[binary-encounter-Bethe (BEB) theory on G0W0 levels//ωB97X-D3(BJ)] gaseous AlMeF2, name: difluoro(methyl)aluminium (remark: not checked against measurements): electron-impact TICS at 200 eV = 6.48 Å², electron-impact TICS at 500 eV = 4.04 Å², electron-impact TICS at 1000 eV = 2.51 Å²
[HSE06 on r2SCAN geometries] Ga-Zn-O in the amorphous phase (Ga:Zn at. ratio 5:1), O atom (bonded to 2 Ga; 3.69 Å from the defect) at an O vacancy holding one H (charge +1; as H on metal; the missing O was bonded to 3 Ga; nearest metals Ga at 1.8 Å, Ga at 2.3 Å, Ga at 3.1 Å, Zn at 3.1 Å and Ga at 3.5 Å) (remark: such values missed their lab check; a learned potential made the glass): ¹⁷O quadrupolar coupling constant C_Q = -5.53 MHz
[r2SCAN] HfB2 in No. 191, point defect W_i (remark: not checked against measurements; may not be converged with the cell's size; it pushes an atom of B off its site): dissolution energy of W, referenced to bulk W = 13.77 eV
[HSE06 ΔSCF on r2SCAN geometries] a-InGaZnO (In:Ga:Zn = 3:1:1), O atom (of a hydroxyl; neighbours Ga at 1.93 Å (which has 3 O), In at 2.27 Å (6 O), Zn at 2.28 Å (5 O); H at 1.004 Å; 1.0 Å from the defect) at interstitial H (charge -1; as a hydroxyl; nearest metals Zn at 2.5 Å, In at 2.6 Å, In at 2.6 Å, Ga at 2.6 Å and In at 2.9 Å) (remark: a learned potential made the glass; metals trap two of the electrons, and in HSE06 such forms are almost never as stable as charge +1; includes a lasting rearrangement of the glass; without the cell's charged background, about 0.2 eV higher per unit of positive charge): O 1s BE shift vs. mean O BE of the defect-free film = 0.80 eV